DFT results

Compound & Space group & System & Functional & Remark & Defect formation energy [eV] \\
\hline
AuNbS₃ & Cmcm & neutral point defect Sᵢ, 30-atom cell, from the pure elements & HSE & doubtful: it includes the strain energy of another functional's geometry & 2.47 \\
Sc₃PtGa₅ & P6̄2m & neutral point defect V(Sc), 27-atom cell, from the pure elements & PET-OMat-S (machine-learned potential) & - & 2.83 \\